Formula  Space group  Case  Theory  Remark  Result  observed
As2O5  P6_3/mmc  -  HSE06+BSE  -  ground-state direct-exciton binding energy 1.284 eV; E_opt (first bright exciton) 2.331 eV  -
SnO2  I4/m  +1.12% shear strain between [100] and [001]  DFT (PBEsol)  -  calculated minimum direct band gap 2.050 eV  unstrained SnO2 (P42/mnm): band gap 3.6 eV (0 K)
UFeS3  Cmcm  +2.4% uniaxial strain along [001]  DFT (PBEsol)  -  net magnetization 0.40 μ_B/atom  -
Hf3Pt  Cmcm  -  r2SCAN meta-GGA  -  formation energy per atom -0.59 eV/atom  -
Hg3Zn4Te7  R3m  -4.5% biaxial strain in the (0001) plane  MACE-MPA-0 (machine-learned potential)  -  volume per atom 30.8 Å³ per atom  -
HfNiGa  P-62m  +3% biaxial strain in the (0001) plane, other dimensions held  r2SCAN meta-GGA  -  average nearest-neighbor distance 2.603 Å; shortest Ni–neighbor distance in the first coordination shell 2.498 Å; longest Ni bond length in the first coordination shell 2.807 Å  -
MnRh3Al2  P4/mmm  -  MACE-MPA-0 (machine-learned potential)  not the ground state; without LO-TO splitting  highest optical phonon frequency at Γ 338 1/cm  -
L12 Pd3Sn  Pm-3m  -1.5% biaxial strain in the (111) plane  r2SCAN meta-GGA  -  energy relative to the unstrained structure 6.880 meV atom⁻¹; half-trace of the in-plane stress tensor (compression negative) -4.761 GPa  -